Simulation summary

CoNiAl2 (P4/mmm), at 16 GPa / PBEsol / density of states within about 0.2 eV of the Fermi energy: 0.515 states/eV per atom / mean Fermi speed: 4.086 10⁵ m/s